* non-crystalline Si$_3$N$_4$ with 4.3 surface NH$_2$ and 4.3 surface NH per square nanometer, reaction [C6H5S]* + Mo(CO)6 → [C6H5S]Mo(CO)5* + CO at a full inhibitor layer of benzenethiol (bound by PhSH + NH2* → C6H5S* + NH3; 3.4 per nm²), 1.16 nm² supercell, gas pressure 10 Pa: transition-state theory on optB88-vdW//r2SCAN+rVV10 (remark: not checked against measurements; an unconfirmed saddle; its edge-sharing tetrahedra may be unusually reactive; one patch of a glass that a learned potential made; the separated products may be too high; the slab has a lower form; with estimated vibrations) log10 of the net turnover frequency in s⁻¹ at 150 °C, neglecting competing reactions -25.8, log10 of the net turnover frequency in s⁻¹ at 250 °C, neglecting competing reactions -20.9, log10 of the net turnover frequency in s⁻¹ at 350 °C, neglecting competing reactions -17.6
* amorphous In-Zn-O with In:Zn = 1:3, Zn atom (bonded to 5 O; 2.59 Å from the defect) at interstitial H (charge +1; as a hydroxyl; nearest metals Zn at 2.5 Å, In at 2.6 Å, Zn at 2.6 Å, Zn at 2.6 Å and Zn at 2.6 Å): LAK on r2SCAN geometries (remark: such values missed their lab check; a learned potential made the glass) ⁶⁷Zn quadrupolar coupling constant C_Q 12.5 MHz
* a-InGaZnO$_4$ (cooling rate 270 K/ps), O atom (bonded to 2 In and 1 Ga; to 3 In and 1 Ga without the defect; 2.55 Å from the defect) at an O vacancy holding two H (charge +2; as one H on metal and a hydroxyl; the missing O was bonded to 2 In and 1 Ga; nearest metals Ga at 1.8 Å, In at 2.4 Å, Zn at 2.9 Å, In at 3.0 Å and In at 3.7 Å): LAK on r2SCAN geometries (remark: such values missed their lab check; a learned potential made the glass) oxygen-17 quadrupolar coupling C_Q 3.90 MHz
* gaseous SO(OH)2, name: sulfurous acid: ωB97X-D3(BJ) Hirshfeld charge per OH group -0.04 e, Hirshfeld charge of the sulfur atom 0.44 e, Hirshfeld partial charge on the oxygen bearing no hydrogen -0.35 e
* an isolated pair of neutral P and Zr atoms, lowest electronic state found, head-on collision, by centre-of-mass energy: scalar-relativistic CCSD(T) (remark: not checked against measurements) distance of closest approach at 1000 eV 0.525 angstrom, distance of closest approach at 3000 eV 0.3519 angstrom
* gas-phase ion-pair formation e⁻ + GeMe3(NCO) → GeMe2(NCO)⁺ + CH3⁻ + e⁻: r2SCAN-D4//ωB97X-D3(BJ) (remark: not checked against measurements) thermochemical threshold at 0 K 10.16 eV
* alpha-quartz SiO$_2$, Si interstitial ($\mathrm{Si_{i}}$), charge +4, atom: O with 3 Si at 1.73 to 1.80 Å, 1.8 Å from the defect: r2SCAN ΔSCF (remark: such values missed their lab check; an unsure alignment) O 1s BE shift vs. pristine crystal 5.38 eV, O 1s initial-state CLS vs. defect-free bulk 5.68 eV
* pristine ruthenium (0001) substrate, C atom (in C10H10ClHf; bonded to H, 2 C and Hf, and to Ru of the surface; one of 2 alike) of reacted HfCp2Cl2 (split into C10H10ClHf (on Ru) and Cl (on Ru)), θ = 0.99 nm⁻²: r2SCAN ΔSCF on r2SCAN+rVV10 geometries (remark: its lab check passed, but had no case like this; other products may be lower) carbon 1s electron binding energy below the Fermi level after calibration against a single experimental peak 284.60 eV